Computed values

An O atom (neighbours Ga at 1.80 Å (which has 4 O), Zn at 1.92 Å (4 O), In at 2.16 Å (5 O); 3.18 Å from the defect) at an O vacancy holding one H (charge +1; as H on metal; the missing O was bonded to 2 In, 1 Ga and 1 Zn; nearest metals Ga at 1.8 Å, Zn at 2.0 Å, In at 2.5 Å, In at 3.1 Å and In at 3.7 Å) in low-density a-InGaZnO<sub>4</sub> (ρ = 5.24 g/cm³) was studied in DFT-r2SCAN (remark: such values missed their lab check; a learned potential made the glass), where its quadrupole coupling C_Q of ¹⁷O equals -2.73 MHz and its field-gradient asymmetry η equals 0.76.